tantalum niobium tungsten oxide Ta2NbWO8 in Pmmm by PBEsol → density of states within about 0.4 eV of the Fermi level 0.431 states/eV per atom